First-principles data

Crystal & Symmetry & Theory & Magnetic moment per atom [Bohr magnetons per atom] \\
\hline
rhombohedral NaBaI$_3$ & R$\bar{3}$ & r2SCAN+rVV10 & 0.00 \\